Computed values

At the WC level, the (010) face of Mg5CdS6 (magnesium cadmium sulfide) [C2/m, no. 12] (16.6 Å thin film) shows a computed band gap of 1.4 eV.

According to HSE06, KLiS [P4/nmm] has a computed band gap of 4.2 eV.

At the HSE06 level, the (110) face of YAlC (yttrium aluminum carbide) [Cmcm, no. 63] (13.0 Å thin film) shows a computed band gap of 0.0 eV.

At the HSE06 level, a (110) film of Ca2YZn3 intermetallic (around 8 angstroms thick, outermost calcium swapped out for strontium) shows a computed band gap of 0.0 eV.

At the r2SCAN+SOC level, the (0001) surface of Au2Ag3 [R-3m] (11.8 Å film) shows a computed band gap of 0.0 eV.

According to PBE0-1/3, Ca4As2ClI [C2/m] has a computed band gap of 3.4 eV.

According to r2SCAN, a (010) film of AlCu intermetallic (roughly 8 angstroms thick, using the ordered phase's crystallographic axes, outermost aluminum atoms replaced by tin) has a computed band gap of 0.0 eV.

According to r2SCAN, a sheet of InCl3 (indium chloride) has a computed band gap of 4.6 eV.

At the HISS level, a (001) film of MgZrSn intermetallic (roughly 8 angstroms thick, using the ordered phase's crystallographic axes, outermost tin atoms replaced by lead) shows a computed band gap of 0.0 eV.

According to r2SCAN, Pb4GeTe5 [I4, no. 79] has a computed band gap of 1.2 eV.

At the PBEsol+DMFT level, the (001) surface of ScNiAl2 [Cmcm] (6.6 Å film) shows a computed band gap of 0.0 eV.

At the HSE06 level, the (010) face of Ru2PtAl3 intermetallic [Cmmm, no. 65] (12.6 Å thin film) shows a computed band gap of 0.0 eV.